Simulation summary

Na2ZnSi3O8 (space group P21) | r2SCAN | splitting of the top two valence bands 0.04 eV
tetragonal SrFe2C2 (space group I4/mmm, No. 139) | r2SCAN | real part of the relative permittivity at 633 nm 0.47 | imaginary permittivity ε″ at 633 nm 14
triclinic MnV3(PO4)6 (space group P1, No. 1) | r²SCAN+U | net magnetic moment μ 0.12 μB per atom
orthorhombic ScPd8Al2 (space group Immm, No. 71) | r2SCAN | optical absorption per unit volume of a small spherical particle in water between 400 and 700 nm 15 μm²/μm³ | optical absorption per unit volume of a small spherical particle in water between 700 and 1350 nm 5.0 μm²/μm³
monoclinic NaPuO(AsO4) (space group C2/c, No. 15) | r2SCAN | saturation magnetisation μ_0M_s 0.38 T
monoclinic NaMnGe2O6 (space group C2/c, No. 15) | r²SCAN+U | E_VBM − E_VBM(opposite spin) 1.27 eV | absolute difference between majority- and minority-spin CBM energies 1.87 eV
tetragonal V5Ru2Ir (space group I4/mmm, No. 139) | r2SCAN | ⟨ε_2^inter⟩ (800–2500 nm) 43
orthorhombic Mn2Ni3Ir3 (space group Pmmm, No. 47) | r2SCAN | μ_Mn 3.33 Bohr magnetons
Co2Te3O8 (space group C2/c) | r²SCAN+U | average Bader charge of Co 1.45 e | average Bader charge of Te 2.36 e | average Bader charge of O -1.25 e
Mg2TiRh4In (space group P4/mmm) | r2SCAN | average Bader charge of Mg 1.60 e | average Bader charge of Ti 1.53 e | average Bader charge of Rh -1.29 e | average Bader charge of In 0.44 e
monoclinic CeSbOS2 (space group P2_1/m, No. 11) | r²SCAN+rVV10 | saturation magnetisation μ_0M_s 0.092 T | spin polarization at the Fermi level 88 %
monoclinic Sc2Nb4Al3C3 (space group C2/c, No. 15) | r2SCAN | average Bader volume per Sc atom 11.2 Å³ | average Bader volume per Nb atom 15.1 Å³ | average Bader volume per Al atom 21.4 Å³ | average Bader volume per C atom 12.6 Å³